* In$_2$AgMnTe$_4$ (No. 121): hybrid DFT (HSE06) calculated bandgap 0.00 eV
* In$_7$NSb$_6$ (No. 160): DFT (r2SCAN) volumetric mass density 5.672 g/cm3, nearest-neighbor distance averaged over all atoms 2.692 Å, length of lattice vector a 4.505 Å, lattice parameter c 77.37 Å, average distance from the Sb site to its 4 nearest neighbors 2.808 Å
* In3B5N5As3 (P3m1): rev-vdW-DF2 ΔH$_f$ 0.42 eV atom⁻¹
* LaIrAg (Imma): DFT (r2SCAN) V/N 20.4 A^3/atom
* HfYGe (No. 139): MS2 (remark: doubtful: it includes the strain energy of another functional's geometry) ΔH$_f$ -0.70 eV atom⁻¹
* Mg$_2$BeTe$_2$Se (No. 8): DFT (r2SCAN) lowest optical phonon frequency at Γ (imaginary shown as negative) 37.63 1/cm, average high-frequency dielectric constant 5.362, zero-frequency electronic refractive index (directional average) 2.316
* BaMg2Si2O7 (C2/c), +4.5% biaxial strain in the (001) plane, other dimensions held: rigid-ion Morse (force field) lowest optical phonon frequency at Γ (imaginary shown as negative) 18.17 1/cm
* MoSnPtSe$_6$ (No. 156): r2SCAN+rVV10 length of lattice vector a 3.659 Å, lattice parameter c 17.81 Å, volumetric mass density 7.103 g/cm3, nearest-neighbor distance averaged over all atoms 2.590 Å
* SrHOCl (P63mc), +0.75% biaxial strain in the (11-20) plane: DFT (PBEsol) (remark: doubtful) directionally averaged hole effective mass (harmonic mean) 3.765 m_0
* NaCl-type HgSe: DFT-LDA ΔH$_f$ -0.12 eV atom⁻¹ [measured: HgSe (α, F-43m): formation enthalpy -57.011 kJ/mol (298 K)]
* CoRh4 (I4/m), on the lattice of IrRh4: hybrid DFT (HSE06) DOS within ~0.2 eV of E$_F$ 0.702 states/eV per atom, spin polarisation in the vicinity of the Fermi level 4.19 %, maximum site-projected spin moment 2.537 μ_B
* ZnWO$_2$ (No. 166): mBEEF (remark: doubtful: it includes the strain energy of another functional's geometry) ΔH$_f$ -1.17 eV atom⁻¹
* SnSTe (No. 156): r2SCAN+D3(BJ) (remark: doubtful) lattice parameter c 18.98 Å
* NbZnAgO$_4$ (No. 5), chemically ordered, C2: DFT (r2SCAN) ΔH$_f$ -1.89 eV atom⁻¹
* FeTa$_3$ (No. 223): PET-OMat-S (machine-learned potential) longitudinal sound velocity v$_l$ (polycrystalline) 4.380 km/s, polycrystalline shear wave velocity 2.136 km/s, Debye temperature from elastic constants 281.0 K
* Mg$_2$Pb$_2$SSe$_3$ (No. 99), pressurized to 6 GPa: hybrid DFT (HSE06) calculated lowest direct bandgap 1.358 eV
* ScV2B6 (P6/mmm): r2SCAN+rVV10 V/N 8.4 A^3/atom
* Cu$_3$Co$_4$Fe (No. 47): PBEsol+SOC magnetization M 1.14 Bohr magnetons per atom
* PS3F (Pc), +3.6% biaxial strain in the (100) plane: r2SCAN+D3(BJ) conduction-band effective mass 1.36 m_0
* 6H-SiC, P63mc starting geometry: hybrid DFT (HSE06) calculated bandgap 2.94 eV [measured: band gap 3.0 eV (6H, 298 K)]
* PbSnGe$_4$Si$_{10}$ (No. 38), +1.5% biaxial strain in (010), no Poisson relaxation: DFT (PBEsol) calculated bandgap 0.25 eV
* ZrNiCoSi$_2$ (No. 22), in the CoPdZrSi$_2$ lattice: DFT (r2SCAN) nearest-neighbor distance averaged over all atoms 2.416 Å, average distance from the Ni site to its 8 nearest neighbors 2.496 Å
* Zn$_3$P$_2$O$_8$ (No. 2), under uniaxial strain of -0.75% in the [010] direction: DFT (r2SCAN) conduction-band effective mass 0.43 m_0
* NiAs-type MgTe (P63/mmc), -1% uniaxial strain along [11-20]: LC-ωPBE calculated bandgap 5.84 eV [measured: unstrained MgTe (phase not stated): band gap 3.49 eV]